Simulation summary

Q: What does r2SCAN give for Ba3Pt7Sn2 (R-3m)?
A: The field gradient Vzz (Sn) is -12.5 ×10²¹ V/m² and the field gradient's asymmetry (Sn) is 0.00.

Q: What does r2SCAN give for PtIn4 (I4/mmm)?
A: The field gradient Vzz (In) is 14.8 ×10²¹ V/m², the field gradient's asymmetry (In) is 0.13, the quadrupole coupling size (In) is 276 MHz and the highest NQR line (In) is 46.0 MHz.

Q: What does r2SCAN+rVV10 give for Tl3Bi2PuS6 (C2/m)?
A: The field gradient Vzz (Bi) is -2.32 ×10²¹ V/m², the field gradient's asymmetry (Bi) is 0.05, the quadrupole coupling size (Bi) is 23.7 MHz and the highest NQR line (Bi) is 3.94 MHz.

Q: What does r2SCAN give for Fe6RhPt5 (Immm)?
A: The field gradient Vzz (Rh) is 2.66 ×10²¹ V/m² and the field gradient's asymmetry (Rh) is 0.09.